Computed values

* β-Ga$_2$O$_3$ (space group C2/m), Ti$_{Ga}$–Li$_{Ga}$, charge 0, spin 1/2, on the Ga site with 4 O at a mean 1.84 Å and the Ga site with 6 O at a mean 2.00 Å, about C1 symmetry, nucleus: Ga with 6 O at 1.92 to 2.08 Å, 2.01 Å from the atom with the most spin: DD-PBE0 on HSE06 geometries (remark: the isotropic part lacks core polarization) gallium-69 contact hyperfine constant -56.4 MHz, dipolar hyperfine coupling T(⁶⁹Ga) (A∥ = A$_{iso}$ + 2T) -0.45 MHz
* GaP, Cr$_{Ga}$ center, charge -2, spin 5/2, about Td symmetry, nucleus: Ga with 4 P at 2.36 to 2.37 Å, 5.44 Å from the atom with the most spin, mean of 6 alike: PBEsol on HSE06 geometries (remark: the isotropic part lacks core polarization) gallium-69 contact hyperfine constant 1.51 MHz, dipolar hyperfine coupling T(⁶⁹Ga) (A∥ = A$_{iso}$ + 2T) 0.08 MHz